Simulation summary

| formula | case | method | remark | result |
|---|---|---|---|---|
| surface obtained by adding 2.8 F atoms per nm² to the bare (100) face of TiN | recoil ejection of F from the surface, outward normal impulse on an outermost fluorine atom bound to 1 surface titanium atom, 0.71 nm² simulation cell at 0 K | r2SCAN molecular dynamics | not checked against measurements | estimated outward translational energy of the desorbed F atom after a recoil of 8.851 eV 2.62 eV |
| Si(100)-(2×1), with one OH and one H on each dimer, and every OH on the same side of the row, then modified (OH replaced by F: 0.8 per nm²) | recoil ejection of F from the surface, kick along the outward normal to the F atom, which has 1 F-Si bond to the surface and lies 0.59 Å below the highest atom, 1.18 nm² cell at 0 K | r2SCAN molecular dynamics | not checked against measurements | estimated outward translational energy of the desorbed F atom after a recoil of 6.737 eV 0.15 eV; estimated outward translational energy of the desorbed F atom after a recoil of 8.47 eV 2.16 eV |
| fluorinated monoclinic HfO2(001), with 7.6 bridging F per nm² | recoil ejection of F from the surface, PKA: outermost F with 2 F–Hf bonds to the surface, direction: outward normal, cell: 1.06 nm², temperature: 0 K | r2SCAN molecular dynamics | not checked against measurements | estimated outward translational energy of the desorbed F atom after a recoil of 10.57 eV 2.42 eV |